r2SCAN+rVV10 gives a Mo_Al center in zinc-blende aluminium nitride (on 1 of 16 sublattice sites) a net spin magnetic moment per cell of 2.999 μ_B and a largest local spin magnetic moment μ_spin of 1.495 μ_B.

TASK gives an I_Cl center (site 2 of 3) in K2MnHgCl6 [P-1] (on 1 of 18 sublattice sites) (remark: not the ground state) a net spin magnetic moment per cell of 15 μ_B and a largest local spin magnetic moment μ_spin of 4.603 μ_B.

DFT-LDA predicts that As substituting for Te in Hg3Te2Cl2 [I213] (1 in 8) has a net spin magnetic moment per cell of 1 μ_B and a largest local spin magnetic moment μ_spin of 0.400 μ_B.

mBEEF predicts that Bi substituting for Mn in thortveitite-type Mn2P2O7 [C2/m] (1 in 8) (remark: not the ground state) has a net spin magnetic moment per cell of 36 μ_B and a largest local spin magnetic moment μ_spin of 4.631 μ_B.

r²SCAN predicts that a neutral Li_i center in K2SrSnCl6 [R3] (supercell of 30 atoms) has a net spin magnetic moment per cell of 0.992 μ_B and a largest local spin magnetic moment μ_spin of 0.355 μ_B.

DFT-LDA predicts that a Rh_Ti center in columbite titanium(IV) oxide (on 1 of 8 sublattice sites) has a net spin magnetic moment per cell of 1 μ_B and a largest local spin magnetic moment μ_spin of 0.515 μ_B.

r²SCAN predicts that a neutral K vacancy (14-fold site) in K4OBr2 [I4/mmm] (35-atom cell) has a net spin magnetic moment per cell of 1 μ_B and a largest local spin magnetic moment μ_spin of 0.214 μ_B.

GGA-PBEsol gives Cl substituting for S in a sheet of SrS2O6 (12.5% Cl) a net spin magnetic moment per cell of 1 μ_B and a largest local spin magnetic moment μ_spin of 0.133 μ_B.

GAM predicts that a neutral V_Ga center (next to 3 N) in Ga3N2As [P63mc] (supercell of 48 atoms) (remark: doubtful) has a net spin magnetic moment per cell of 0.326 μ_B and a largest local spin magnetic moment μ_spin of 0.040 μ_B.

r²SCAN gives a Ca_Na center (site 1 of 2) in Na2InRhO4 [P2/m] (on 1 of 8 sublattice sites) a net spin magnetic moment per cell of 1 μ_B and a largest local spin magnetic moment μ_spin of 0.741 μ_B.

WC gives a Rb_Ba center in Ba2LaRuO6 [R-3] (on 1 of 6 sublattice sites) (remark: not the ground state) a net spin magnetic moment per cell of 8 μ_B and a largest local spin magnetic moment μ_spin of 1.761 μ_B.

DFT-LDA predicts that a neutral Ba vacancy (site 1 of 2) in Ba3CaSe4 [P4/mmm] (32-atom cell) (remark: doubtful: the moment doesn't fit the electron count, so bands are partly filled on this k-mesh) has a net spin magnetic moment per cell of 0.970 μ_B and a largest local spin magnetic moment μ_spin of 0.153 μ_B.

r²SCAN gives a neutral V_As center (next to 4 In) in In2Al3PAs4 [R3m] (supercell of 40 atoms) (remark: doubtful) a net spin magnetic moment per cell of 0.926 μ_B.

GGA-PBEsol gives a neutral As_i center in Al7NAs6 [R3] (supercell of 42 atoms) (remark: doubtful) a net spin magnetic moment per cell of 0.500 μ_B and a largest local spin magnetic moment μ_spin of 0.049 μ_B.

GGA-PBEsol gives a neutral P vacancy (site 1 of 4) in InAl4P4Sb [R3m] (40-atom cell) (remark: doubtful) a net spin magnetic moment per cell of 0.333 μ_B and a largest local spin magnetic moment μ_spin of 0.039 μ_B.

GGA-PBEsol predicts that a neutral V_Bi center (7-fold site) in graţianite (MnBi2S4) (supercell of 28 atoms) (remark: not the ground state) has a net spin magnetic moment per cell of 17 μ_B and a largest local spin magnetic moment μ_spin of 4.023 μ_B.